Simulation summary

| compound | space group | system | functional | remark | shortest B-N bond (at the N core) [Å] | longest B-N bond (at the N core) [Å] | N-N bond length (at the N core) [Å] |
|---|---|---|---|---|---|---|---|
| BN | F-43m, No. 216 | interstitial-type Frank partial dislocation, b = 1/3⟨111⟩, line direction ⟨110⟩, stacking fault on (111), lowest-energy core structure found, dislocation dipole array with core separation 12 Å | r2SCAN | not checked against measurements; the cell has little or no gap, so it may not be converged | 1.46 | 1.78 | 1.31 |